Computed values

[DFT-PBE] CaZn5 (P6/mmm): volume = 18 Å³/atom
[DFT-PBEsol] rhombohedral GaAl2LaO6 (R3): volume = 10 Å³/atom